Simulation summary

Calculations on nickel on the titanium sublattice at the γ_us configuration for (10-10) slip by 1/3[-12-10] in Ti (P63/mmc, hexagonal) with PBEsol on r2SCAN geometries (remark: not checked against measurements) yield a segregation energy at the site closest to the fault plane (negative = bound) of 0.081 eV and a ΔE_seg (most favorable site near the fault, negative = segregation favored) of -0.401 eV.
With rev-vdW-DF2, we obtain for the Al-terminated NiAl(100) slab with Nb substituted at one Al site 2.9 Å below the surface (remark: this method missed its lab check on pure metals) a seg. energy (ref. like site at depth 5.7 Å, negative favors this site) of -0.22 eV.
With PBEsol on rescaled r2SCAN geometries (VASP), we obtain for interstitial carbon at a coherent (111) twin boundary in Au (Fm-3m, cubic) (remark: not checked against measurements) a ΔE_seg, most favourable site in the fault, negative values favouring segregation of -0.094 eV.
Calculations on Al substituting for Zr at the cation-centred (111) coherent twin boundary in ZrN (Fm-3m, cubic) with RPBE on r2SCAN geometries (remark: not checked against measurements) yield a segregation energy at the site closest to the fault plane (negative = bound) of 1.301 eV and a ΔE_seg (most favorable site near the fault, negative = segregation favored) of -0.112 eV.
Calculations on N substituting for As at the (111) coherent twin boundary in BAs (F-43m, cubic) (rotation twin, q = 0) with r2SCAN (VASP) (remark: not checked against measurements) yield a segregation energy at the site closest to the fault plane (negative = bound) of 0.099 eV and a ΔE_seg (most favorable site near the fault, negative = segregation favored) of 0.003 eV.
With rev-vdW-DF2, we obtain for one sulfur atom incorporated substitutionally on the titanium sublattice 1.3 Å beneath the C49-TiSi2(021) surface terminated by silicon (cell axes a < c < b, S moves off the lattice site on relaxation) (remark: this method missed its lab check on pure metals; the real surface would probably be partly covered by its own adatoms; metastable, as the impurity lies lower away from the site; reference state: metastable, as a structure with a displaced host atom lies lower) a seg. energy (ref. like site at depth 4.5 Å, negative favors this site) of -1.72 eV.
Calculations on Cu occupying an interstitial site at a (5,3)-type triple Shockley fault lying in the (0001) plane of SiC (P63mc, hexagonal) (4H polytype, Zhdanov notation read towards the Si face, charge state +1) with HSE06 on r2SCAN geometries (VASP) (remark: not checked against measurements; uncertain by about 0.01 eV from the potential step across the fault) yield a ΔE_seg, lowest-energy site close to the fault middle, measured from the energetically favoured side of the polar fault, negative when bound of 0.049 eV.
With HSE06 on r2SCAN geometries (VASP), we obtain for Mn substituting for Ga at the (111) coherent twin boundary in GaAs (F-43m, cubic) (rotation twin, q = -1) (remark: not checked against measurements; uncertain by about 0.005 eV from the potential step across the fault) a dopant segregation energy at the site closest to the fault plane, taken from the side of the polar fault with the lower dopant energy, negative values meaning segregation is favored of -0.022 eV.
Calculations on Mg substituting for Re at the I2 intrinsic stacking fault on (0001) in Re (P63/mmc, hexagonal) with RPBE on r2SCAN geometries (remark: not checked against measurements) yield a segregation energy at the site closest to the fault plane (negative = bound) of -0.199 eV.
With PBEsol on r2SCAN geometries, we obtain for Sb substituting for In at an IDB*-type inversion domain boundary on (10-10) in InN (P63mc, hexagonal) (defect charge of 0) (remark: not checked against measurements) a segregation energy at the site closest to the fault plane (negative = bound) of 0.064 eV and a ΔE_seg (most favorable site near the fault, negative = segregation favored) of -0.129 eV.
With RPBE on rescaled r2SCAN geometries (VASP), we obtain for Cu substituting for Al at the (111) coherent twin boundary in Al3Sc (Pm-3m, cubic) (mirror-type twin boundary) (remark: not checked against measurements) a segregation energy at the site closest to the fault plane (negative = bound) of -0.093 eV.
With r2SCAN meta-GGA, we obtain for Ir on Hf's site at the I2 stacking fault on (0001) in Hf (P63/mmc) (remark: not checked against measurements; a lower structure may be missing) a segregation energy at the site closest to the fault plane (negative = bound) of -0.098 eV and a ΔE_seg (most favorable site near the fault, negative = segregation favored) of -0.211 eV.
With PBEsol on rescaled r2SCAN geometries (VASP), we obtain for As_C at the ISF on the (111) plane in C (Fd-3m, cubic) (charge state 0, with its electron or hole retained, as under heavy doping) (remark: not checked against measurements) a segregation energy at the site closest to the fault plane (negative = bound) of -0.275 eV.
Calculations on Pt-site V at the energy barrier top for 1/6[11-2] shear on (111) in Pt (Fm-3m, cubic) with PBEsol on r2SCAN geometries (remark: not checked against measurements; the reference site may not be converged; this method finds another magnetic state) yield a segregation energy at the site closest to the fault plane (negative = bound) of 0.022 eV and a ΔE_seg (most favorable site near the fault, negative = segregation favored) of -0.042 eV.
With RPBE on r2SCAN geometries, we obtain for substitutional Cr on the Al sublattice at an anti-phase boundary on (110) in IrAl (Pm-3m, cubic) (R = 1/2[1-11], after in-plane sliding away from the ideal structure) (remark: not checked against measurements) a segregation energy at the site closest to the fault plane (negative = bound) of 0.122 eV and a ΔE_seg (most favorable site near the fault, negative = segregation favored) of -0.065 eV.
With rev-vdW-DF2, we obtain for Mo substituted for one N atom in the top plane of the N-terminated ε-TaN(10-11) surface (Mo does not stay on-site when relaxed) (remark: this method missed its lab check on pure metals; reference state: metastable, as a structure with a displaced host atom lies over 1 eV lower) a seg. energy (ref. like site at depth 4.8 Å, negative favors this site) of -5.09 eV.